Task: estimate the r2SCAN+rVV10 result for the reaction [C6H6N]* + MoO2Cl2 → Cl* + [C6H6N]MoO2Cl at a full inhibitor layer of aniline (bound by aniline + OH* → C6H6N* + H2O; 3.6 per nm²), less one molecule per cell, on wurtzite CoO(0001) with 5.7 bridging OH per nm² (a model of cobalt's native oxide) (1.40 nm² cell) (remark: an unconfirmed saddle).
Answer: q_Bader of the reacting Co atom at the transition state 1.22 e, q_Bader of the reacting N atom at the transition state -1.25 e, q_Bader of the reacting Mo atom at the transition state 2.26 e and q_Bader of the reacting Cl atom at the transition state -0.67 e